amorphous Ga40O60, Mo_{Ga}, ⟨…⟩ over sites; HSE06 (remark: this method failed its lab check; a learned potential made the glass); U_eff (q = +2): 0.79 eV; U_eff (q = +1): 0.88 eV; U_eff (q = 0): 1.28 eV
amorphous Nb70Si22Ta8 oxide; r2SCAN+rVV10 (remark: a learned potential made the glass; the cells have voids); mass density (ρ): 4.13 g cm⁻³
amorphous Sb31As12Se52Te5; r2SCAN+rVV10 (remark: a learned potential made the glass); harmonic phonon specific heat at 500 K: 0.261 J g⁻¹ K⁻¹; harmonic phonon specific heat at 600 K: 0.262 J g⁻¹ K⁻¹
amorphous Si54P30Ti16 oxide; r2SCAN+rVV10 (remark: a learned potential made the glass; this method failed its lab check; its conductivities tend to be low); Allen–Feldman thermal conductivity κ_AF at T = 100 K: 0.422 W/mK; Allen–Feldman thermal conductivity κ_AF at T = 150 K: 0.571 W/mK; Allen–Feldman thermal conductivity κ_AF at T = 200 K: 0.673 W/mK; Allen–Feldman thermal conductivity κ_AF at T = 250 K: 0.747 W/mK; Allen–Feldman thermal conductivity κ_AF at T = 400 K: 0.882 W/mK; Allen–Feldman thermal conductivity κ_AF at T = 500 K: 0.932 W/mK